Calculations on rhombohedral KFeF6 in R-3 with DFT-HSE06 yield a directionally averaged hole effective mass (harmonic mean) of 6.306 m0 and a largest single-site spin moment (m_max) of 2.788 μB. With rev-vdW-DF2, we obtain for alpha-N in Pa-3 (+1.5% shear strain between [001] and [110]) (remark: doubtful) a directionally averaged hole effective mass (harmonic mean) of 7.236 m0. With DFT-PBEsol, we obtain for rhombohedral La2OSeF2 in R-3m (at 8 GPa) a directionally averaged hole effective mass (harmonic mean) of 1.188 m0. With DFT-r2SCAN, we obtain for orthorhombic Al3N2P in Cmc21 (remark: doubtful) a directionally averaged hole effective mass (harmonic mean) of 0.976 m0. With DFT (LDA), we obtain for monoclinic BeCdHgTe3 in Cm a directionally averaged hole effective mass (harmonic mean) of 0.130 m0. With HSE06+D3, we obtain for rhombohedral CB4Cl6O in R3m (+3% shear strain between [0001] and [11-20]) (remark: doubtful) a directionally averaged hole effective mass (harmonic mean) of 4.262 m0. With rVV10, we obtain for C22H12S2 in P21 (at 6 GPa) a directionally averaged hole effective mass (harmonic mean) of 1.657 m0. With TASK, we obtain for rhombohedral ZnHfO3 in R3c (remark: doubtful) a directionally averaged hole effective mass (harmonic mean) of 3.149 m0. Calculations on orthorhombic SnGaBO4 in Pnma with TASK yield a directionally averaged hole effective mass (harmonic mean) of 1.826 m0. Calculations on NaCl3 in R-3m (+1% uniaxial strain along [1-100], other dimensions held) with MS1 (remark: doubtful) yield a directionally averaged hole effective mass (harmonic mean) of 2.533 m0. Calculations on rhombohedral CaIn2GeO6 in R3 (R3 order with 60% unlike pairs) with DFT-r2SCAN (remark: doubtful) yield a directionally averaged hole effective mass (harmonic mean) of 3.721 m0. Calculations on HfTi2S6 in C2/m (on the lattice of HfZr2S6) with rev-vdW-DF2 yield a directionally averaged hole effective mass (harmonic mean) of 0.726 m0. With r2SCAN+D3(BJ), we obtain for HgO in P3221 (+0.75% biaxial strain in the (10-10) plane) (remark: doubtful) a directionally averaged hole effective mass (harmonic mean) of 1.577 m0. With DFT-PBEsol, we obtain for wurtzite-stannite Cu2ZnGeS4 in Pmn21 (+1.6% uniaxial strain along [010], other dimensions held) a directionally averaged hole effective mass (harmonic mean) of 0.322 m0, a strain energy E_s of 1.738 meV atom⁻¹ and an axial stress under uniaxial loading (tensile positive) of 2.071 GPa. Calculations on tetragonal MgZrO3 in P4mm (on the lattice of MgTiO3) with WC (remark: doubtful) yield a directionally averaged hole effective mass (harmonic mean) of 1.362 m0. Calculations on monoclinic Ba3Sr2ZnO6 in C2 with DFT-PBEsol (remark: doubtful) yield a directionally averaged hole effective mass (harmonic mean) of 1.902 m0. Calculations on antipolar orthorhombic ZrO2 (+1.6% biaxial strain in the (001) plane) with TASK yield a directionally averaged hole effective mass (harmonic mean) of 1.951 m0. With DFT-r2SCAN, we obtain for TlCaSbCl6 in P312 a directionally averaged hole effective mass (harmonic mean) of 1.525 m0. With r2SCAN+D3(BJ), we obtain for PF3 in P63 (at 2 GPa) a directionally averaged hole effective mass (harmonic mean) of 7.782 m0. Calculations on rhombohedral ordered Hf0.5Ti0.5NiSi in R3m (-1.5% biaxial strain in the (0001) plane, other dimensions held) with DFT-r2SCAN yield a directionally averaged hole effective mass (harmonic mean) of 0.820 m0 and an average in-plane stress (tensile positive) of -6.496 GPa. Calculations on monoclinic C7H5IO2 in P21 (at 4.5 GPa) with r2SCAN+rVV10+SOC yield a directionally averaged hole effective mass (harmonic mean) of 1.149 m0. With TASK, we obtain for tetragonal Sr3Ge2O7 in I4/mmm (+3% uniaxial strain along [110]) a directionally averaged hole effective mass (harmonic mean) of 1.537 m0. With DFT (LDA), we obtain for monoclinic Si2H4O2SSe in Pc a directionally averaged hole effective mass (harmonic mean) of 2.840 m0. Calculations on monoclinic C5H5ClISb in P21/m with r2SCAN+D3(BJ) yield a directionally averaged hole effective mass (harmonic mean) of 0.978 m0.